Simulation summary

formula; symmetry; system; method; surface energy [J/m2]
cuprite cuprous oxide(111) surface; -; 9.8 Å thick film; rigid-ion Morse (force field); 0.72
ordered Sn0.5Si0.5O2(100) surface; P-421m; 8.9 Å thick film; rigid-ion Morse (force field); 1.50
ordered Ga0.5Al0.5N(11-20) surface; P3m1; 4.8 Å thick film; DFT (PBE); 1.99
As2Ga3P(11-20) surface; P3m1; 7.9 Å thick film; SevenNet-l3i5 (machine-learned potential); 0.59